Computed values

| Compound | Symmetry | System | Method | Remark | Result |
|---|---|---|---|---|---|
| monoclinic ordered Hf0.25Ti0.75O2 | Cm | - | HSE06+D3(BJ) | - | theoretical largest gap near EF 3.501 eV; theoretical energy separation between the highest filled and lowest empty states 3.501 eV |
| cubic Laves phase HfZn2 | - | neutral missing Hf atom, supercell of 24 atoms | r2SCAN meta-GGA | doubtful: the average over energy may be far from the value at the Fermi level itself, and can even change the other way | mean density of states in a window of roughly ±0.4 eV centred on EF 0.669 states/eV per atom |
| tetragonal NbP | I41md | (110)-oriented surface, 8.2 Å thin film | r2SCAN meta-GGA | - | conduction band minimum below the vacuum level 3.89 eV |
| VNbC2 | P-6m2 | - | DFT (PBEsol) | - | formation energy per atom -0.14 eV atom⁻¹ |
| monoclinic CoGe | - | (100)-oriented surface, 5.6 Å thin film | r2SCAN meta-GGA | - | work function φ 4.49 eV |
| tetragonal Li2Mg3As2Se | P4/mmm | I substitutional on Se, 1/4 substitution | PET-OMAD-S (machine-learned potential) | - | substitutional energy 1.25 eV |
| CoB4 | Pnnm | (010) surface, 8.0 Å film | SevenNet-0 (machine-learned potential) | - | γ_surf 3.35 J m-2 |
| In3P2As | Imm2 | (010) surface, 19.2 Å film | HSE06 hybrid DFT | - | theoretical energy gap 1.26 eV |
| B2 IrAl | Pm-3m | (110) surface, 19.0 Å film | DFT (PBEsol) | - | avg. NN distance rNN 2.543 angstrom; slab thickness between the outermost nuclei 17.20 angstrom; shortest interatomic distance d_min 2.477 angstrom |
| monoclinic W4NbMoC6 | Cm | - | r2SCAN meta-GGA | - | mass per unit volume 12.98 g/cm3; avg. NN distance rNN 2.187 angstrom; lattice constant a 7.625 angstrom; b 2.932 angstrom; cell parameter along the c axis 11.68 angstrom; angle β between the conventional lattice vectors a and c 102.6 degrees |
| monoclinic HfTiNbVO8 | Cm | - | DFT (PBE) | - | mean density of states in a window of roughly ±0.4 eV centred on EF 0.299 states/eV per atom; degree of spin polarisation around EF 85.24 %; maximum local spin moment 1.725 μB; alloy formation enthalpy from the Cm parent compounds HfTiV2O8 and HfTiNb2O8 -27.61 meV/atom |
| rhombohedral ordered Sn0.5Ge0.25Si0.25 | R3m | - | MACE-MPA-0 (machine-learned potential) | - | formation energy per atom 0.14 eV atom⁻¹ |